cubic AgCr4NiS8 (F-43m, #216), on the lattice of AgCr4NiSe8
functional: r2SCAN
remark: doubtful: the run may have ended in a false, metastable or unconverged electronic or spin state
lowest zone-centre optic mode frequency (negative when imaginary): -599.9 cm⁻¹